First-principles data

According to r²SCAN, LaRu2AsP (P4/nmm) has an energy of formation of -1.00 eV per atom.